r2SCAN gives Ag4Au3Zn4 (Imm2) a formation energy from the elements of -0.11 eV atom⁻¹.
r2SCAN gives LaCu6Al6 (Immm) a formation energy from the elements of -0.35 eV atom⁻¹.
r2SCAN predicts that Co3Ni3Si2 (R3m) has a formation energy from the elements of -0.26 eV atom⁻¹.
r²SCAN+rVV10 gives HgAsBr (P21/m) a formation energy from the elements of -0.27 eV atom⁻¹.
r²SCAN+rVV10 predicts that CuAuF5 (C2/c) has a formation energy from the elements of -1.42 eV atom⁻¹.
r²SCAN+rVV10 gives C15H18Br3ClO3 (C2) a formation energy from the elements of -0.16 eV atom⁻¹.
r2SCAN gives ScMn3Rh4 (Im-3m) a formation energy from the elements of -0.61 eV atom⁻¹.
r2SCAN gives Ti2Co4GaAl (P4/mmm) a formation energy from the elements of -0.56 eV atom⁻¹.